With r²SCAN+rVV10 with HSE06 band edges, we obtain for the V(Mg) defect in MgCd3Se4 (P-43m, no. 215) a transition level above valence band (-1/-2) of 1.21 eV and a transition level below conduction band (-1/-2) of 0.83 eV.
Calculations on a (001)-oriented AgCuS surface (Pnma, no. 62) (outermost layer S, subsurface Ag, from the bulk band edges) with DFT-HSE06 yield an ionization potential of 5.88 eV.